{"formula": "TS of the protolysis Al(C2H5)I2(g) + HI(g) → AlI3(g) + C2H6(g)", "case": "on the S = 0 spin surface", "xc": "ωB97X-D3(BJ)", "Al-C distance (breaking bond) [Å]": 2.01, "Al-C Mayer bond order (breaking bond)": 0.88, "H-I distance (breaking bond) [Å]": 1.75, "H-I Mayer bond order (breaking bond)": 0.66, "Al-I distance (forming bond) [Å]": 2.76, "Al-I Mayer bond order (forming bond)": 0.53}
{"formula": "reactant complex of the gas-phase ligand exchange AlH(CH3CH(CH3)O)(CH3) + AlH3 → AlH2(CH3CH(CH3)O) + AlH2(CH3)", "case": "calculated as a singlet", "xc": "ωB97X-D3(BJ)", "Al-C distance (bond that the reaction forms) [Å]": 4.06, "Al-C Mayer bond order (bond that the reaction forms)": 0.00}